Compound, Symmetry, Theory, Result
Ti2O3F2, #65, vdW-DF3-opt2, net spin moment 0.00 μB per atom
Ba2PtIrN2, #12, r2SCAN meta-GGA, calculated electronic band gap 0.00 eV
Li2IrPd, #187, DFT (PBEsol), electron-phonon resistivity at 77 K in the Ziman approximation 1.28 μΩ cm; phonon-limited temperature coefficient of resistivity α (300 K) 0.357 % per K; Drude relaxation time at 300 K 15.3 fs; plasma frequency (PBEsol) 6.61 eV; line resistivity at 8 nm linewidth and 300 K (square cross-section) 9.6 μΩ cm
PbHgSeS, #156, HSE06+D3, enthalpy of formation -0.40 eV per atom